First-principles data

crystal & symmetry & case & method & ionization energy [eV] \\
\hline
InTe & P-6m2 & sheet, 1 layer & GGA-PBEsol & 5.50 \\
AlB$_2$P$_2$As & P3m1 & (11$\bar{2}$0) slab, 8.3 Å thick film & GGA-PBEsol & 4.76 \\